Calculated properties

formula  symmetry  theory  photon energy at which the absorption coefficient reaches 10 μm⁻¹ [eV]  optical reflectivity at a wavelength of 589 nm [%]  real refractive index (589 nm)  absorption index k at 589 nm  real refractive index (193 nm)  absorption index k at 193 nm  measured
Mg4SnSe3Te2  Cm  PBEsol  1.872  41.15  4.257  1.141  1.542  2.529  -
Cu2ZnTiS4  Pmn21  r2SCAN  1.599  38.29  3.457  1.595  1.784  1.308  -
Mg<sub>4</sub>CdO<sub>5</sub>  I-4  Hartree-Fock  12.30  3.243  1.439  0.000  1.483  0.000  -
Zn<sub>2</sub>SiO<sub>4</sub>  I-42d  r2SCAN  5.013  8.048  1.792  0.000  1.951  0.268  Zn2SiO4 (willemite, R-3): refractive index 1.69 (at 589 nm, single value)